r2SCAN run on wurtzite SiGe [P63mc] (remark: doubtful: it includes the strain energy of another functional's geometry) finished: E − E(Pm) = 20.03 meV/atom